Computed values

Compound & Symmetry & Method & Result \\
\hline
Y2ScPd & P4/mmm & r²SCAN & distance between the nearest yttrium and palladium atoms 3.02 Å; distance between the nearest yttrium and scandium atoms 3.47 Å \\
Cu6AgIn & P-6m2, no. 187 & r²SCAN & shortest Cu–Cu bond length 2.53 Å; distance between the nearest copper and silver atoms 2.68 Å; distance between the nearest copper and indium atoms 2.68 Å \\
Ta3Mo8 & C2/m, no. 12 & r²SCAN & elastic constant C46 -27.3 GPa \\
In2CrTe4 & P-3m1, no. 164 & r2SCAN+rVV10 & electronic density of states at the Fermi level N(E_F) 0.30 per eV per atom \\
Rb2CuBrF6 & I4/mmm, no. 139 & r2SCAN + spin-orbit coupling & r2SCAN band gap with spin-orbit coupling 0.95 eV \\
La2CoAuC & P4/mmm, no. 123 & r²SCAN & imaginary dielectric function ε_2 (interband only) at 0.5 eV 69; imaginary dielectric function ε_2 (interband only) at 0.75 eV 27; imaginary dielectric function ε_2 (interband only) at 1 eV 23; imaginary dielectric function ε_2 (interband only) at 1.25 eV 26; imaginary dielectric function ε_2 (interband only) at 1.5 eV 21; imaginary dielectric function ε_2 (interband only) at 2 eV 16 \\
PrAuIn & P-62m, no. 189 & r²SCAN & free-carrier plasma energy without interband screening 3.08 eV; unscreened plasma energy (minimum over polarisation directions) 2.22 eV; lowest plasmon frequency 12.24 eV; solar energy absorption of an opaque layer 43 %; visible transmittance T_vis at a film thickness of 10 nm 22 %; hyperbolic window width 0.04 eV \\
Sc2ZrAlO & P4/mmm, no. 123 & r²SCAN & free-carrier plasma energy without interband screening 3.77 eV; lowest plasmon frequency 9.36 eV; solar energy absorption of an opaque layer 47 %; visible transmittance T_vis at a film thickness of 10 nm 19 %; hyperbolic window width 0.00 eV; mean imaginary part of the interband dielectric function from 800 to 2500 nm 20 \\
Tl3BiSe4 & R-3m, no. 166 & r2SCAN+rVV10 & PDOS(E_F) of thallium 6s orbitals per eV per atom of Tl 0.020; PDOS(E_F) of thallium 6p orbitals per eV per atom of Tl 0.014; PDOS(E_F) of bismuth 6s orbitals per eV per atom of Bi 0.001; PDOS(E_F) of bismuth 6p orbitals per eV per atom of Bi 0.008; PDOS(E_F) of selenium 4p orbitals per eV per atom of Se 0.021 \\
zinc borate phosphate (Zn3(BO3)(PO4)) & P-6, no. 174 & HSE & computed smallest valence-to-conduction band separation at the same k-point 5.29 eV; computed SOC-corrected band gap 5.18 eV \\
boron trifluoride (BF3) & P2_1/c, no. 14 & HSE & computed smallest valence-to-conduction band separation at the same k-point 11.10 eV; computed SOC-corrected band gap 10.93 eV \\
SrLaPt2 & P21/m & r²SCAN & reflectance at 450 nm 49 %; reflectance at 550 nm 45 %; reflectance at 633 nm 43 %; reflectance at 650 nm 42 % \\